Calculated properties

K2TbErSe4 (P2/m) was studied in r2SCAN+rVV10, where its NN Er–Se separation equals 2.85 Å, its NN Tb–Se separation equals 2.88 Å and its NN K–Se separation equals 3.25 Å. Cs2HgSnCl6 (Fm-3m) was studied in r2SCAN+rVV10, where its NN Hg–Cl separation equals 2.66 Å, its NN Sn–Cl separation equals 2.73 Å and its NN Cs–Cl separation equals 3.81 Å. Cs4Ce3PuSe8 (R-3m) was studied in r2SCAN+rVV10, where its NN Pu–Se separation equals 2.97 Å, its NN Ce–Se separation equals 2.99 Å and its NN Cs–Se separation equals 3.60 Å. Within DFT-r2SCAN, La5Ag4Sn (P4/mmm) is found to have a NN La–Ag separation of 3.25 Å and a NN La–Sn separation of 3.41 Å. NiRh2Se2 (Ibam) was studied in DFT-r2SCAN, where its NN Ni–Se separation equals 2.38 Å and its NN Rh–Se separation equals 2.39 Å. Within r2SCAN+U+rVV10, KFe2I8 (C2/m) is found to have a NN Fe–I separation of 2.54 Å and a NN K–I separation of 3.48 Å. HgPuO4 (P21/c) was studied in DFT-r2SCAN, where its NN Pu–O separation equals 1.86 Å and its NN Hg–O separation equals 2.01 Å. Within DFT-r2SCAN, Na4CaP2 (R-3m) is found to have a NN Na–P separation of 2.77 Å and a NN Na–Ca separation of 3.18 Å.